Simulation summary

LDA run on In3Te2, (11-20)-oriented film, roughly 9 Å in thickness, outermost In sites occupied by Ga finished: work function = 4.50 eV